Simulation summary

| formula | space group | case | theory | remark | result |
|---|---|---|---|---|---|
| sapphire (aluminium oxide) | - | V_O–Mg_Al center, total spin moment of 0 μB in the +1 charge state and 1 μB in the 0 charge state | hybrid DFT (HSE06) | from an extrapolated curve; such barriers missed their lab check, and real ones can be far lower | classical electron-capture energy barrier from the crossing of the configuration-coordinate curves, initial charge +1 1.23 eV |
| Al interface diffusion at the Cu(111) ∥ Mo(110) CSL interface | - | 10:8 surface cells in registry, relative rotation 5.3°, molybdenum strained by 0.3% and -1.7% | RPBE | the same calculation in r2SCAN missed its lab check; an idealized interface | energy of Al in the substitutional position above its ground-state configuration there 0.00 eV; energy of the Al–vacancy pair on the Cu lattice sites above the Al ground-state configuration there 0.92 eV |
| RuF5(ads) → RuF4(ads) + F(ads) on Ru(0001) at a NH precoverage of 7.9 nm⁻² | - | slab area 1.02 × 10⁻¹⁴ cm² per cell | harmonic transition-state theory on RPBE//rev-vdW-DF2 | the layer rearranges into a higher form than its reference, and a lower one may exist; may be too fast, as any rise to the separated fragments isn't counted | log10(k1/s⁻¹), forward step, T = 200 °C 8.1; log10(k1/s⁻¹), forward step, T = 300 °C 9.1; log10(k1/s⁻¹), forward step, T = 400 °C 9.8; log10 γ (reaction probability per gas-phase collision with the surface, no blocking by the layer, 300 °C) 0.0 |
| amorphous SiO2 slab terminated with OH at an areal density of 4.1 nm⁻² | - | etch step (*O)3SiF + HCl(g) + NH3(g) → (*O)2SiClF + *OH + NH3(g) (HCl breaking the Si-O back bond, with NH3 as the proton's relay), 1.45 nm² slab cell, reaction at the Si with starting bonds of 1.58 Å to F and 1.60, 1.61 and 1.63 Å to O, of which the 1.63 Å one is cleaved | RPBE//r²SCAN+rVV10 | r2SCAN+rVV10 missed its lab check on barriers; a higher saddle may lie on the way; a proton is already shared or passed in the adsorbed state; one patch of a glass that a learned potential made; one site of one small amorphous model; the reference surface relaxed to a lower form; the saddle covers only a later part of the step; the surface is metastable, as it has a lower form | activation barrier relative to the adsorbed reactants 1.45 eV |
| wurtzite ZnO with 8.33% Na and 8.33% B on the cation sublattice | - | relaxed lattice parameters and positions (zero stress), one Zn40Na4B4O48 SQS, no configurational averaging | DFT (PBEsol) | not checked against measurements | open-circuit longitudinal sound velocity along the c axis 6.07 km s⁻¹ |
| initially bare Si(111), with adatoms and rest atoms (2×2), after adsorbing 10.4 Br per nm² | - | removal of one surface atom as SiBr2(g), 1.53 nm² cell | rev-vdW-DF2//r²SCAN+rVV10 | not checked against measurements; a rebuilt layer, which a real surface needn't reach; an upper bound | ΔE_rem (minimum over sites found, any ligands supplied by the surface) 1.54 eV |
| fourth transition state in the aqueous cleavage of the Hf-O bond of Hf(OH)3-OTi(OH)3 (a cluster model of doped or mixed HfO2) by H2O2 (keeping its O-O bond) | - | 3 further explicit waters, etchant at 1 mol/L, a path on which the metal first binds the new group; at this point: Hf-O breaks | B3LYP-D4/C-PCM | - | Hf–O_LG distance (LG: leaving group) 2.906 angstrom; absolute value of the imaginary frequency 98 1/cm |
| wurtzite gallium mononitride | P63mc | P_N–Fe_Ga center, charge 0, spin 5/2, about C3v symmetry, nucleus: Ga with 4 N at 1.93 to 1.96 Å, 2.94 Å from the atom with the most spin, mean of 3 alike | r²SCAN on HSE06 geometries | - | ⁶⁹Ga quadrupolar coupling constant CQ -6.53 MHz; Voronoi spin population of the atom 0.008 electrons |
| WOCl4 + CH3CH2OH → WO(CH3CH2O)Cl3 + HCl (gas-phase protonolysis) | - | - | CCSD(T)//ωB97X-D3(BJ) | the same calculation in ωB97M-V missed its lab check on transition metals' reaction enthalpies | enthalpy change from reactants to products at 298 K -43.2 kJ mol⁻¹ |
| a-InGaO (In:Ga = 3:1) | - | O atom (bonded to 3 In and 1 Ga; 2.39 Å from the defect) at an O vacancy (charge +2; the missing O was bonded to 2 In and 2 Ga; nearest metals Ga at 2.2 Å, Ga at 2.3 Å, In at 2.3 Å, In at 2.4 Å and Ga at 3.6 Å) | DFT (r2SCAN) | such values missed their lab check; a learned potential made the glass | ¹⁷O quadrupolar coupling constant C_Q 4.10 MHz; quadrupolar asymmetry 0.42 |
| O vacancy with added NH near the interface of amorphous Al2O3 on bixbyite In2O3(001) | - | in the bixbyite In2O3 region, d = 0.0 Å from interface 1 | hybrid DFT (HSE06) | one site in one model; a metastable level; the glass itself may hold the carrier; involves a charge at which the stack's own anions bond to each other; this method missed its lab check | thermodynamic charge transition level ε(+2/+1) above the valence-band maximum of bixbyite In2O3 0.89 eV |
| rutile germanium oxide | - | S–vacancy pair moving on the O sublattice, path: the lowest for long-range travel, charge 0 | hybrid DFT (HSE06) | not checked against measurements | barrier height for migration 3.92 eV |
| gaseous Co(CO)2 | - | name: dicarbonylcobalt | binary-encounter-Bethe (BEB) theory on G0W0 levels//ωB97X-D3(BJ) | not checked against measurements | total ionisation cross section σ_ion for 8 eV electrons 0.107 Å²; total ionisation cross section σ_ion for 10 eV electrons 0.618 Å²; total ionisation cross section σ_ion for 12 eV electrons 1.17 Å²; total ionisation cross section σ_ion for 15 eV electrons 1.89 Å²; total ionisation cross section σ_ion for 20 eV electrons 3.59 Å²; total ionisation cross section σ_ion for 30 eV electrons 6.55 Å² |
| reaction TiI4* → TiI3* + I* on C54-TiSi2(131) | - | - | non-spin-polarized r²SCAN+rVV10//rev-vdW-DF2 in VASP | the same calculation in rev-vdW-DF2 missed its lab check; these minima needn't be the lowest | intrinsic forward barrier from the minimum immediately before the transition state 0.009 eV; Ea,rev from the local minimum directly following the TS 0.373 eV |
| the gas-phase dissociative ionization e⁻ + PtCl2(tmeda) → PtCl(tmeda)⁺ + Cl + 2 e⁻ | - | tmeda: tetramethylethylenediamine | r²SCAN-D4//ωB97X-D3(BJ) | not checked against measurements | thermochemical reaction threshold ΔE(0 K) 9.91 eV |
| gas-phase protolysis Ti(N(CH3)2)4 + (CH3)2NNH2 → Ti(CH3N(CH3)NH)(N(CH3)2)3 + HN(CH3)2 | - | - | transition-state theory with Eckart tunneling on ωB97M-V//ωB97X-D3(BJ) | this method missed its lab check on rates | common logarithm of the high-pressure limiting rate coefficient in cm³ molecule⁻¹ s⁻¹ at 100 °C -21.8; common logarithm of the high-pressure limiting rate coefficient in cm³ molecule⁻¹ s⁻¹ at 200 °C -20.8; common logarithm of the high-pressure limiting rate coefficient in cm³ molecule⁻¹ s⁻¹ at 300 °C -20.1; common logarithm of the high-pressure limiting rate coefficient in cm³ molecule⁻¹ s⁻¹ at 400 °C -19.5 |
| amorphous In-Ga-Zn oxide (In:Ga:Zn = 1:3:6) | - | O atom (of a hydroxyl; neighbours Zn at 2.05 Å (which has 4 O), Zn at 2.06 Å (4 O), Zn at 2.09 Å (4 O); H at 1.005 Å; 1.0 Å from the defect) at interstitial H (charge +1; as a hydroxyl; nearest metals Zn at 2.3 Å, Zn at 2.4 Å, Zn at 2.8 Å, Zn at 2.9 Å and In at 2.9 Å) | LAK with a full core hole on r²SCAN geometries | such values missed their lab check; a learned potential made the glass | O K-edge absorption onset shift relative to the same atom without the defect 1.72 eV; O K-edge XAS centroid shift vs. the same atom in the defect-free structure 1.01 eV |
| nonpolar o-phase (Pbcn) HfO2 (101) film with 8 layers of metal ions and vacuum on both sides | - | indexing cell 4.9 Å × 5.7 Å × 5.2 Å, H2O uptake of 2 per 41 Å² per side | r²SCAN on r²SCAN+rVV10 geometries | the same calculation in r2SCAN+rVV10 missed its lab check | specific surface energy (mean of both faces, relative to the crystal and free H2O at 0 K) 0.33 J/m2 |
| interstitial hydrogen near the interface between GeO2 and Ge(111) | - | site in a-GeO2 at 1.2 Å from interface no. 1, coordinated by 1 O in the +1 state and by 1 O in the -1 state | TASK | one site in one model; the H stays a proton, with its electrons on the stack's own atoms; the same calculation in HSE06 missed its lab check | effective correlation energy U for defect charge q = 0 -0.01 eV |
| As_Ga substitutional defect near the Al2O3/In0.5Ga0.5As(110) interface | - | interface 2 (lower In0.5Ga0.5As (110) vs Al2O3), 5.0 Å into In0.5Ga0.5As, site with 4 As bonds | hybrid DFT (HSE06) | one site in one model | net magnetic moment (spin only) in charge state 0 0.00 μB; closest-neighbor bond length of the As atom, to another As, charge state 0 2.579 angstrom; Q(As) from IAO analysis, charge state 0 0.21 e |
| diamond-cubic Ge | Fd-3m | Cd on Ge's site, in its lowest form at each charge | hybrid DFT (HSE06) | - | relaxation volume ΔV_rel of the -2 charge state, Fermi energy at the valence band edge 13.1 Å^3; relaxation volume for q = -2, EF at the CBM -3.1 Å^3; sensitivity of the defect formation energy to biaxial tensile strain in the (001) plane, charge state -2, electron chemical potential at the VBM -77 meV/%; dE_f/dε (uniaxial stress ∥ [110], tensile ε > 0, q = -2, EF = E_VBM) -38 meV/% |
| Rh(CH2CHCH2)(CH2CHCH)* → Rh(CH2CHCH2)* + CH2CHCH* on I-precovered (3.0 nm⁻²) Al/Rh-terminated RhAl(110) | - | slab area 1.01 × 10⁻¹⁴ cm² per cell | RPBE//rev-vdW-DF2 | this method puts whole depositions too far uphill | reaction energy at infinite separation of the adsorbed species 0.11 eV |
| beta-gallia | C2/m | Cd_Ga center, energetically preferred configuration in each charge state | DD-r²SCAN | not checked against measurements | defect relaxation volume for q = 0 10.7 Å^3 |
| H/ZrN(100) with 19.1 H atoms nm⁻² adsorbed on the originally clean surface | - | periodic surface cell, 0.84 nm² in area | r²SCAN+rVV10 | a rebuilt layer, which a real surface needn't reach; from a provisional projection | average ICOHP per intact N–Zr backbond prior to modification, for raised surface N coordinated to 3 added H -3.58 eV; mean ICOHP after surface treatment for the intact nitrogen–zirconium back bonds of a lifted surface N attached to 3 added H -3.12 eV |
| cubic zinc monoselenide | - | Ti_Zn center, total spin moment of 0 μB in the +2 charge state and 1 μB in the +1 charge state | DD-r²SCAN | such barriers missed their lab check, and real ones can be far lower | classical electron-capture energy barrier from the crossing of the configuration-coordinate curves, initial charge +2 2.34 eV; Marcus barrier for electron capture in charge state +2 2.36 eV; Eb,p (classical, CC diagram, q = +1 before capture) 0.00 eV; non-radiative hole-capture barrier by Marcus theory, starting from charge state +1 0.00 eV |
| Al4Ca | I4/mmm | V_Ca–N_i center | RPBE + defect scattering theory | not checked against measurements; probably only metastable against splitting into two defects | isotropic average of the dilute-limit defect resistivity per at.% 38.2 μΩ cm per at.% |
| an extra Mo atom in amorphous SrTiO3 | - | charge +4, mean over cells | DFT (r2SCAN) | a learned potential made the glass; a saddle is unconfirmed | q_Bader(Mo) at the migration saddle 2.17 e; transition-state total magnetic moment for migration 2 μB; nearest-neighbor distance of Mo at the transition state of migration 1.85 angstrom; saddle-point strain energy of the amorphous network during migration 13.16 eV |
| NH2- and NH-covered beta-phase Si3N4(0001) (6.0 and 6.0 per nm², respectively) | - | C atom (in C2H7NSi; bonded to 3 H and N; one of 2 alike) of the adsorbed product of the step N-SiH(NMe2)2* + H → N-SiH(NMe2)* + HNMe2 (earlier: SiH(NMe2)3 binds at N-H and loses NMe2 as HNMe2), surface coverage 0.67 nm⁻² | r²SCAN ΔSCF on r²SCAN+rVV10 geometries | its lab check passed, but had no case like this; the product may have lower forms | EB(C 1s) (adsorbate-free surface E_vac = 0, calibrated to one experimental line) 290.07 eV |
| homogeneous gas reaction in which Zr(CH3)Cl3 and Al(CH3)3 swap ligands to yield Zr(CH3)2Cl2 and Al(CH3)2Cl | - | - | ωB97X-D3(BJ) | - | entropy change of the reaction at 298 K and 1 bar 18.5 J/(mol K); zero-point energy difference (products minus reactants) -2.6 kJ mol⁻¹ |
| Ga3AlP4 | P-43m | W_Ga center, atomically ordered alloy | DFT (r2SCAN) | - | Bader charge on W for defect charge state q = +1 1.17 e; Bader charge on W for defect charge state q = 0 1.03 e; Bader charge on W for defect charge state q = -1 0.89 e |
| near-interfacial O_i defect in an a-SiO2/a-InGaZnO4 stack | - | 5.1 Å into a-InGaZnO4 from interface 1, q = +2: 1 O neighbours, q = 0: 1 Ga + 1 In + 1 Zn neighbours | DFT (r2SCAN) | one site in one model; includes a wider rearrangement of the stack; the defect moves or rebonds away from this site; not converged with the cell's size; its depth differs with its charge; the same calculation in HSE06 missed its lab check | effective correlation energy U for defect charge q = +1 -0.47 eV |
| the reaction SiCl4* → SiCl3* + Cl* on Ni-terminated δ-Ni2Si(100) (axes b < a < c) precovered with 22.9 Ni per nm² | - | 1.05 nm² cell | optB88-vdW//rev-vdW-DF2 | the same calculation in rev-vdW-DF2 missed its lab check on clean surfaces' barriers; the saddle is mainly another motion than the bond's breaking; further bonds break past the saddle | activation energy from the adsorbed reactant 0.10 eV; ETS − E(gas-phase reactant) -0.89 eV |